First-principles data

Task: estimate the DFT-LDA result for PbGeSi$_4$N$_8$ (Pm) (remark: doubtful: it includes the strain energy of another functional's geometry).
Answer: formation enthalpy -0.70 eV/atom

Task: estimate the MACE-MPA-0 (machine-learned potential) result for a neutral Re-on-S antisite in ReSTe (I-4m2) (24-atom cell, from the pure elements).
Answer: formation energy 3.84 eV

Task: estimate the GGA-PBEsol result for an Al substitutional on Ni in Ni$_2$CoFe$_2$ (I4/mmm) (1 of 10 replaced).
Answer: density of states within about 0.4 eV of the Fermi energy 1.107 states/eV per atom, spin polarization around the Fermi energy -22.56 %, net spin magnetic moment per cell 35.64 Bohr magnetons and largest local magnetic moment (spin contribution) 2.435 Bohr magnetons

Q: What does GGA-PBE give for a (001)-oriented B1 CsCl surface (film thickness 13.8 Å)?
A: The E$_{vac}$ − E$_{CBM}$ is 1.09 eV.

Task: estimate the r²SCAN result for a sheet of Sn3GeTe2S2Se4 (remark: doubtful: it includes the strain energy of another functional's geometry).
Answer: formation enthalpy -0.25 eV/atom

Q: What does GGA-PBEsol give for Sn$_3$CdZn$_2$O$_6$ (Cm)?
A: The formation enthalpy is -1.31 eV/atom.

Q: What does GGA-PBEsol give for an O substitutional on F in ScHF$_2$ (P4/mmm) (6.25% O doping)?
A: The net spin magnetic moment per cell is 1 Bohr magnetons and the largest local magnetic moment (spin contribution) is 0.228 Bohr magnetons.

Task: estimate the r2SCAN+rVV10 result for a neutral C interstitial in Ga$_4$PtRhLi$_2$ (R$\bar{3}$m) (32-site supercell) (remark: doubtful).
Answer: density of states within about 0.4 eV of the Fermi energy 0.268 states/eV per atom